{"formula": "amorphous In-Ga-Zn oxide (In:Ga:Zn = 3:2:1)", "case": "O atom (bonded to 2 In and 1 Ga; 3.47 Å from the defect) at interstitial H (charge +1; as a hydroxyl; nearest metals Ga at 2.4 Å, Zn at 2.7 Å, In at 2.7 Å, Ga at 2.8 Å and In at 3.2 Å)", "xc": "LAK on r2SCAN geometries", "remark": "such values missed their lab check; a learned potential made the glass", "¹⁷O C_Q [MHz]": 4.98}
{"formula": "amorphous In-Ga-Zn oxide (In:Ga:Zn = 3:1:1)", "case": "O atom (bonded to 2 In, 1 Ga and 1 Zn; 3.99 Å from the defect) at interstitial H (charge -1; as a hydroxyl; nearest metals In at 2.7 Å, In at 2.7 Å, In at 2.7 Å, In at 2.8 Å and Ga at 3.1 Å)", "xc": "HSE06 on r2SCAN geometries", "remark": "such values missed their lab check; a learned potential made the glass; metals trap two of the electrons, and in HSE06 such forms are almost never as stable as charge +1; includes a lasting rearrangement of the glass", "¹⁷O C_Q [MHz]": 1.83}
{"formula": "amorphous mixed oxide of indium, gallium and zinc in the atomic proportions 2:3:1", "case": "O atom (bonded to 3 In at 2.09 to 2.26 Å), quenched structure 5, no defects", "xc": "HSE06 on r2SCAN geometries", "remark": "such values missed their lab check; a learned potential made the glass", "¹⁷O C_Q [MHz]": -3.06}
{"formula": "amorphous Ga-Zn-O with Ga:Zn = 5:1", "case": "O atom (bonded to 3 Ga; 3.78 Å from the defect) at an O vacancy (charge +2; the missing O was bonded to 2 Ga and 1 Zn; nearest metals Ga at 2.1 Å, Ga at 2.5 Å, Zn at 2.6 Å, Ga at 2.9 Å and Ga at 3.3 Å)", "xc": "HSE06 on r2SCAN geometries", "remark": "such values missed their lab check; a learned potential made the glass; includes a lasting rearrangement of the glass; the sign means little, as η is near 1", "¹⁷O C_Q [MHz]": 4.31}
{"formula": "amorphous In-Ga oxide (In:Ga = 1:2)", "case": "O atom (bonded to 1 In and 2 Ga; 3.98 Å from the defect) at interstitial H (charge -1; as a hydroxyl; nearest metals Ga at 2.4 Å, In at 2.6 Å, Ga at 2.7 Å, Ga at 2.8 Å and Ga at 3.1 Å)", "xc": "HSE06 on r2SCAN geometries", "remark": "such values missed their lab check; a learned potential made the glass; metals trap two of the electrons, and in HSE06 such forms are almost never as stable as charge +1; includes a lasting rearrangement of the glass", "¹⁷O C_Q [MHz]": 5.18}
{"formula": "amorphous In-Zn-O with In:Zn = 2:1", "case": "O atom (bonded to 3 In; 2.65 Å from the defect) at an O vacancy holding two H (charge +2; as one H on metal and a hydroxyl; the missing O was bonded to 3 In and 1 Zn; nearest metals In at 2.1 Å, In at 2.1 Å, In at 2.6 Å, Zn at 2.9 Å and In at 3.2 Å)", "xc": "LAK on r2SCAN geometries", "remark": "such values missed their lab check; a learned potential made the glass", "¹⁷O C_Q [MHz]": 4.97}
{"formula": "amorphous mixed oxide of indium, gallium and zinc in the atomic proportions 1:3:6", "case": "O atom (bonded to 4 Zn; 2.64 Å from the defect) at interstitial H (charge -1; as H on metal; nearest metals Zn at 1.7 Å, Ga at 1.7 Å, Zn at 2.5 Å, Zn at 2.9 Å and Zn at 3.1 Å)", "xc": "HSE06 on r2SCAN geometries", "remark": "such values missed their lab check; a learned potential made the glass; usually not the lowest form at this charge", "¹⁷O C_Q [MHz]": 1.32}
{"formula": "amorphous In-Ga-O with In:Ga = 2:1", "case": "O atom (bonded to 1 In and 2 Ga; 2.69 Å from the defect) at interstitial H (charge +1; as a hydroxyl; nearest metals Ga at 2.4 Å, Ga at 2.4 Å, Ga at 2.4 Å, In at 2.8 Å and In at 2.9 Å)", "xc": "LAK on r2SCAN geometries", "remark": "such values missed their lab check; a learned potential made the glass", "¹⁷O C_Q [MHz]": 4.15}
{"formula": "amorphous mixed oxide of indium, gallium and zinc in the atomic proportions 4:1:1", "case": "O atom (of a hydroxyl; neighbours Zn at 2.07 Å (which has 5 O), In at 2.25 Å (6 O), In at 2.31 Å (6 O); H at 0.969 Å; 0.97 Å from the defect) at interstitial H (charge -1; as a hydroxyl; nearest metals Zn at 2.4 Å, In at 2.5 Å, Zn at 2.7 Å, In at 2.8 Å and In at 3.0 Å)", "xc": "HSE06 on r2SCAN geometries", "remark": "such values missed their lab check; a learned potential made the glass; it may ionize in a larger cell; metals trap two of the electrons, and in HSE06 such forms are almost never as stable as charge +1", "¹⁷O C_Q [MHz]": -6.69, "EFG asymmetry parameter η": 0.26}
{"formula": "amorphous In-Ga-Zn oxide (In:Ga:Zn = 1:2:1)", "case": "O atom (bonded to 2 In, 1 Ga and 1 Zn at 1.99 to 2.29 Å), defect-free, quenched sample 7", "xc": "HSE06 on r2SCAN geometries", "remark": "such values missed their lab check; a learned potential made the glass", "¹⁷O C_Q [MHz]": -2.71}
{"formula": "amorphous Ga-Zn-O with Ga:Zn = 1:5", "case": "O atom (bonded to 4 Zn; 3.10 Å from the defect) at an O vacancy holding two H (charge 0; as two H on metals; the missing O was bonded to 2 Ga and 1 Zn; nearest metals Ga at 1.8 Å, Zn at 2.0 Å, Ga at 2.8 Å, Zn at 3.2 Å and Zn at 3.3 Å)", "xc": "DFT (r2SCAN)", "remark": "such values missed their lab check; a learned potential made the glass; includes a lasting rearrangement of the glass; the sign means little, as η is near 1", "¹⁷O C_Q [MHz]": -2.75, "EFG asymmetry parameter η": 0.91}
{"formula": "amorphous mixed oxide of indium, gallium and zinc in the atomic proportions 1:4:1", "case": "O atom (bonded to 2 Ga and 1 Zn at 1.82 to 2.02 Å), quenched structure 7, no defects", "xc": "DFT (r2SCAN)", "remark": "such values missed their lab check; a learned potential made the glass", "¹⁷O C_Q [MHz]": 6.28, "EFG asymmetry parameter η": 0.63}
{"formula": "amorphous In-Zn-O with In:Zn = 1:2", "case": "O atom (bonded to 1 In and 3 Zn; 3.84 Å from the defect) at interstitial H (charge -1; as a hydroxyl; nearest metals Zn at 2.4 Å, Zn at 2.4 Å, Zn at 2.4 Å, Zn at 2.4 Å and In at 2.5 Å)", "xc": "DFT (r2SCAN)", "remark": "such values missed their lab check; a learned potential made the glass; it may ionize in a larger cell; metals trap two of the electrons, and in HSE06 such forms are almost never as stable as charge +1", "¹⁷O C_Q [MHz]": -2.29, "EFG asymmetry parameter η": 0.23}
{"formula": "amorphous In-Zn oxide (In:Zn = 5:1)", "case": "O atom (bonded to 3 In and 1 Zn; 3.60 Å from the defect) at interstitial H (charge -1; as a hydroxyl; nearest metals Zn at 2.2 Å, In at 2.4 Å, In at 2.5 Å, In at 2.7 Å and In at 3.1 Å)", "xc": "HSE06 on r2SCAN geometries", "remark": "such values missed their lab check; a learned potential made the glass; the structure isn't a minimum in HSE06; it may ionize in a larger cell; metals trap two of the electrons, and in HSE06 such forms are almost never as stable as charge +1; includes a lasting rearrangement of the glass", "¹⁷O C_Q [MHz]": 2.86}
{"formula": "amorphous mixed oxide of indium, gallium and zinc in the atomic proportions 2:1:3", "case": "O atom (bonded to 2 In and 2 Zn; 3.80 Å from the defect) at interstitial H (charge +1; as a hydroxyl; nearest metals Zn at 2.4 Å, Zn at 2.4 Å, In at 2.5 Å, In at 2.6 Å and In at 2.7 Å)", "xc": "HSE06 on r2SCAN geometries", "remark": "such values missed their lab check; a learned potential made the glass", "¹⁷O C_Q [MHz]": 2.11}
{"formula": "amorphous In-Ga oxide (In:Ga = 3:1)", "case": "O atom (bonded to 3 In and 1 Ga; 2.96 Å from the defect) at interstitial H (charge -1; as a hydroxyl; nearest metals Ga at 2.7 Å, Ga at 2.7 Å, In at 2.8 Å, In at 2.8 Å and Ga at 3.2 Å)", "xc": "HSE06 on r2SCAN geometries", "remark": "such values missed their lab check; a learned potential made the glass; metals trap two of the electrons, and in HSE06 such forms are almost never as stable as charge +1; includes a lasting rearrangement of the glass; the sign means little, as η is near 1", "¹⁷O C_Q [MHz]": -2.12}